Zr6NbGeO16 in C2; PBE; cell volume per atom 11 Å³/atom
RbPb2I5 in I4/mcm, No. 140, +1.5% biaxial strain in the (110) plane; PBEsol; lattice parameter a 8.900 Å; unit-cell parameter c 15.68 Å; mass density 6.068 g/cm3; average nearest-neighbor distance 3.242 Å; shortest bond length from Pb to its first coordination sphere 3.123 Å; maximum distance from Pb to its first-shell neighbors 3.519 Å
In3Al3P3Sb2As in Amm2, No. 38; r²SCAN; cell volume per atom 26 Å³/atom
Co2Ni3Si10 in I4/mmm, No. 139; GFN1-xTB (tight binding); min. optical phonon freq. at Γ (imag. as negative) -62.42 cm^-1